Simulation summary

At the r2SCAN level, the (10-10) surface of Sc6ZnTe2 (P-62m) (13.3 Å film) shows an E_surf of 0.92 J/m^2.
According to MACE-MPA-0 (machine-learned potential), the (100) face of GaAg2CaS4 (No. 121) (film 10.2 angstroms in thickness) has an E_surf of 0.26 J/m^2.
According to PET-OMat-S (machine-learned potential), the (100) face of MoYO3 (No. 62) (film 11.8 angstroms in thickness) (remark: not the ground state) has an E_surf of 1.43 J/m^2.
According to r²SCAN+SOC, the (100) face of ScLaP (No. 139) (film 6.3 angstroms in thickness) (remark: doubtful: it includes the strain energy of another functional's geometry) has an E_surf of 1.05 J/m^2.
According to PBEsol, the (100) face of InPtRhSc (No. 119) (film 12.8 angstroms in thickness) has an E_surf of 1.66 J/m^2.
At the PET-OMat-S (machine-learned potential) level, the (11-20) surface of MgScPd4Sn2 (R-3m) (11.4 Å film) shows an E_surf of 0.91 J/m^2.
At the SevenNet-l3i5 (machine-learned potential) level, the (11-20) face of CuYbSb (No. 186) (film 8.9 angstroms in thickness) shows an E_surf of 0.74 J/m^2.
At the HSE06 level, the (001) face of NbLuO4 (No. 12) (film 13.5 angstroms in thickness) shows an E_surf of 1.05 J/m^2.